We ran HSE06, as a correction to r2SCAN+rVV10 on a (001) slab of orthorhombic LaPS (Pnma) and found that its HSE06 ionisation potential (IP) for the lowest-energy facet is 5.39 eV and its E_vac − EC (HSE06) is 4.63 eV. We ran HSE06, as a correction to r2SCAN+rVV10 on a (010) slab of monoclinic Cs7AsTe2 (Cm) (remark: the crystal distorts in a learned potential) and found that its HSE06 ionisation potential (IP) for the lowest-energy facet is 2.00 eV and its E_vac − EC (HSE06) is 1.03 eV. When a (211) slab of orthorhombic YMoB4 (Pbam) is calculated with HSE06, as a correction to r2SCAN+rVV10, the HSE06 ionisation potential (IP) for the lowest-energy facet is 4.36 eV and the E_vac − EC (HSE06) is 3.84 eV. When the (11-20) surface of Rb2Na4Ba6Sr3Te12 (R3) is calculated with HSE06, as a correction to r2SCAN+rVV10, the HSE06 ionisation potential (IP) for the lowest-energy facet is 4.63 eV and the E_vac − EC (HSE06) is 1.56 eV.